Computed values

ordered NbAs$_{0.5}$P$_{0.5}$ (#7), 6 GPa by DFT (PBE) → unit cell dimension a 4.778 Å, b 4.778 Å, length of lattice vector c 6.187 Å, theoretical density 7.434 g/cm³, mean nearest-neighbour (NN) spacing 2.541 Å, shortest As–neighbor distance in the first coordination shell 2.558 Å
FeSe (#194), antiferromagnetic order between adjacent (0001) planes by DFT (PBEsol) → DOS near E$_F$ (about ±0.4 eV) 1.142 states/eV per atom, energy relative to the ferromagnetically initialized state 36.32 meV per Fe atom, spin polarisation near the Fermi level -12.70 %